First-principles data

At the PET-OMAD-S (machine-learned potential) level, Hf_Ta in TaNb2WRu2 in P4mm (substitution level 1/4) shows a ΔE_sub of -0.22 eV.

At the GGA-PBEsol level, N_O (site 2 of 2) in layered Li2MnO3 in C2/m (substitution level 1/18) shows a ΔE_sub of 4.19 eV.

According to rev-vdW-DF2, P_Se (site 4 of 4) in InGa3Se4 in P3m1 (substitution level 1/16) has a ΔE_sub of 1.18 eV.

According to GGA-PBE, P_Se (site 1 of 3) in SnPt2Se6 in P-3m1 (substitution level 1/24) (remark: doubtful: it includes the strain energy of another functional's geometry) has a ΔE_sub of 0.44 eV.

According to GGA-PBE, Pb_Al in Cu2InAlO4 in P-1 (substitution level 1/4) has a ΔE_sub of 5.35 eV.

At the GGA-PBE level, potassium substituting for rubidium in cubic Rb2TeBr6 (1/8 substitution) shows a ΔE_sub of 0.19 eV.

At the r2SCAN meta-GGA level, Hg_In in w-indium nitride (substitution level 1/18) shows a ΔE_sub of 3.79 eV.

At the GGA-PBE level, Ta_Hf (site 1 of 2) in Hf3ZrS8 in P-3m1 (substitution level 1/9) (remark: doubtful: it includes the strain energy of another functional's geometry) shows a ΔE_sub of 2.17 eV.

At the GGA-PBE level, Pt_Pd in L12 PdCu3 (substitution level 1/8) shows a ΔE_sub of -0.14 eV.

According to GGA-PBE, Mn_Zn in zinc gallate in I4_1/amd (substitution level 1/4) (remark: doubtful: it includes the strain energy of another functional's geometry) has a ΔE_sub of 0.40 eV.

At the GGA-PBEsol level, P_Si (site 2 of 4) in SnGeSi in P3m1 (substitution level 1/12) (remark: doubtful) shows a ΔE_sub of 0.24 eV.

According to r2SCAN meta-GGA, In_Si (site 2 of 2) in NiSi3P4 in I-42m (substitution level 1/12) has a ΔE_sub of 0.57 eV.